the gas-phase reaction BMe2(NEtMe) → BMe2(NHMe) + C2H4 was studied in ωB97M-V//PBE0-D3(BJ) (remark: not checked against measurements), where its enthalpy of activation at 298 K (one step) equals 338.4 kJ/mol, its Gibbs free energy of activation at 298 K and 1 bar (one step) equals 339 kJ/mol, its Gibbs free energy of activation at 500 K and 1 bar (one step) equals 339 kJ/mol and its Gibbs free energy of activation at 700 K and 1 bar (one step) equals 338 kJ/mol. the gas-phase silylation Ti(CH3)Cl3 + SiH4 → Ti(SiH3)(CH3)Cl2 + HCl was studied in ωB97M-V//ωB97X-D3(BJ) (remark: not checked against measurements), where its enthalpic barrier at 298 K from infinitely separated reactants along the singlet reaction path equals 189.8 kJ/mol. the gas-phase reaction Hf(MeCp)2(CH3)2 + HOSiH2OSiH2OH → Hf(OSiH2OSiH2OH)(MeCp)(CH3)2 + MeCpH (second reactant: a molecular model of a pair of neighbouring silanols; surface modeled: silica; MeCpH: 1-methylcyclopentadiene) was studied in ωB97M-V//ωB97X-D3(BJ) (remark: not checked against measurements; a proton relay through the neighboring OH wasn't searched, and can be far lower; another of the model's groups binds in the highest saddle, which may lie too low; part of the path wasn't followed, so the barrier may be higher), where its enthalpic barrier at 298 K from infinitely separated reactants along the singlet reaction path equals 49.3 kJ/mol. the gas-phase reaction SiI3N(CH3)2 → SiIN(CH3)2 + I2 was studied in ωB97M(2)//PBE0-D3(BJ) (remark: the same calculation in ωB97M-V missed its lab check on main-group barriers; the program warned about an electronic state), where its activation enthalpy at 298 K (one step) equals 282.7 kJ/mol.